Formula  System  Theory  Remark  C_Q (e²qQ/h) of ¹⁷O [MHz]
amorphous InGaZnO4 generated with a cooling rate of 3 K/ps  O atom (bonded to 1 Ga and 2 Zn; 2.90 Å from the defect) at interstitial H (charge +1; as a hydroxyl; nearest metals Zn at 2.4 Å, In at 2.7 Å, Zn at 2.9 Å, Ga at 3.0 Å and Zn at 3.0 Å)  HSE06 on r²SCAN geometries  such values missed their lab check; a learned potential made the glass; includes a lasting rearrangement of the glass  3.58